According to r2SCAN, Zr2VMn (No. 166) (remark: doubtful) has a bulk modulus B of 83 GPa.
At the PET-OMAD-S (machine-learned potential) level, Nb3Au (Pm-3n) shows a bulk modulus B of 178 GPa.
At the PET-OMAD-S (machine-learned potential) level, ZrSi2C3 (Pmm2) shows a bulk modulus B of 178 GPa.
At the BEEF-vdW level, V2Pd3 (I4/mmm) shows a bulk modulus B of 171 GPa.
At the PBEsol level, MgIr2 (No. 227) shows a bulk modulus B of 212 GPa.
At the MACE-MPA-0 (machine-learned potential) level, ordered In0.25Ga0.5Al0.25Sb (No. 12) shows a bulk modulus B of 47 GPa.
According to MACE-MPA-0 (machine-learned potential), Al4InNAs4 (No. 44) has a bulk modulus B of 79 GPa.
According to rVV10, ordered PtTe0.25S0.75Se (No. 8) has a bulk modulus B of 52 GPa.
At the PET-MAD-S 1.6 (machine-learned potential) level, Mg2PtCu (No. 225) shows a bulk modulus B of 94 GPa.
According to PET-MAD-S 1.6 (machine-learned potential), NaLaTe2 (No. 160) has a bulk modulus B of 29 GPa.
According to PET-MAD-S 1.6 (machine-learned potential), B4NP2As (Pm) has a bulk modulus B of 179 GPa.
At the HSE06 level, Co2Ga3 (No. 164) shows a bulk modulus B of 159 GPa.
According to LDA, LiBeP (No. 216) has a bulk modulus B of 84 GPa.
At the PBEsol level, Zr2NS (No. 194) shows a bulk modulus B of 188 GPa.
At the PBEsol level, Ba4Ga3Si5 (No. 156) shows a bulk modulus B of 54 GPa.
At the SevenNet-l3i5 (machine-learned potential) level, Hf2Zr3MoN6 (No. 189) shows a bulk modulus B of 263 GPa.